HLE16 predicts that In3Al2P4Sb (space group Imm2) has an electron effective mass m* of 0.13 m_0.
DFT-LDA gives Ca4N2BrI (space group R-3m) an electron effective mass m* of 0.51 m_0.
BLYP predicts that Sr2LuAsO6 (space group Fm-3m) has an electron effective mass m* of 0.37 m_0.
BEEF-vdW gives Pb2ZnO3 (space group Immm) an electron effective mass m* of 0.25 m_0.
HSE06 hybrid DFT gives SrV2PdSe8 (space group P-3) an electron effective mass m* of 0.55 m_0.
r²SCAN+rVV10 predicts that NaFe2IO6 (space group R3) (remark: doubtful) has an electron effective mass m* of 5.12 m_0.
GGA-PBEsol gives elpasolite Cs2AgBiBr6 (at a pressure of 1 GPa) an electron effective mass m* of 0.28 m_0.
BLYP gives PbZn3O4 (space group P-4m2) an electron effective mass m* of 0.21 m_0.
HLE17 gives Sr2MgBN3 (space group P4/mmm) an electron effective mass m* of 0.23 m_0.
LAK gives SrAg2S2 (space group I41/amd) an electron effective mass m* of 0.30 m_0.
optB86b-vdW predicts that Mg3Pb2HgS6 (space group P3m1) has an electron effective mass m* of 0.26 m_0.
DFT-LDA gives LaLiSTe (space group R-3m) an electron effective mass m* of 1.13 m_0.
r2SCAN meta-GGA gives ZnTlAlS4 (space group I-4) an electron effective mass m* of 0.29 m_0.
GGA-PBEsol gives Li2LaLuTe4 (space group P2/m) (remark: doubtful) an electron effective mass m* of 0.37 m_0.
rev-vdW-DF2 gives HfSn2S3Se3 (space group P3m1) an electron effective mass m* of 0.43 m_0.
HSE06 hybrid DFT gives Ag2HgGeTe3S (space group Cm) an electron effective mass m* of 0.11 m_0.
TASK gives InAl3As2Sb2 (space group R3m) an electron effective mass m* of 0.12 m_0.
r2SCAN meta-GGA predicts that Mg2GeS4 (space group I-42m) has an electron effective mass m* of 0.77 m_0.
MS0 predicts that Al5NP3As (space group R3m) has an electron effective mass m* of 0.25 m_0.
MN15-L gives HfSnSSe3 (space group Cm) (remark: doubtful) an electron effective mass m* of 0.43 m_0.
MS0 predicts that HgZn3Se2Te2 (space group Cm) has an electron effective mass m* of 0.05 m_0.
TPSS predicts that Ba3CaH4N4 (space group I4mm) has an electron effective mass m* of 0.32 m_0.
GGA-PBEsol gives Cs2K2GaI5 (space group C2) (remark: doubtful) an electron effective mass m* of 0.67 m_0.
HISS+SOC gives Ga2BiSbO8 (space group Immm) an electron effective mass m* of 0.26 m_0.
DFT-LDA gives KPbF3 (space group Pmmn) (remark: doubtful) an electron effective mass m* of 0.75 m_0.
r²SCAN+D3(BJ) gives In2Al5P3Sb4 (space group R3m) (remark: doubtful: the gap is so narrow that the bands may be inverted) an electron effective mass m* of 0.16 m_0.
DFT-LDA predicts that Cs2Na3LiAsP (space group Pm) has an electron effective mass m* of 0.12 m_0.
r2SCAN meta-GGA predicts that LiMgN3O6 (space group R3m) has an electron effective mass m* of 2.75 m_0.
r2SCAN meta-GGA predicts that YScInN3 (space group P3m1) has an electron effective mass m* of 0.49 m_0.
r2SCAN meta-GGA predicts that AgAuAl2O4 (space group P-6m2) (1 + 1 superlattice) has an electron effective mass m* of 0.56 m_0.
mBEEF gives SrCa2TeSe2 (space group Cm) (remark: doubtful) an electron effective mass m* of 0.41 m_0.
r2SCAN meta-GGA gives Sc2O2Se (space group P-3m1) an electron effective mass m* of 0.77 m_0.